Calculated properties

When an N dangling bond (backed by two Si) with added H near the interface of SiO2 on Si3N4 (model 2) (1.2 Å into the amorphous Si3N4 from interface 2) is calculated with HISS (remark: one site in one model; one charge is only metastable; a lower structure may be missing; the same calculation in HSE06 missed its lab check), the transition level above valence band of amorphous Si3N4 (+1/0) is -1.29 eV.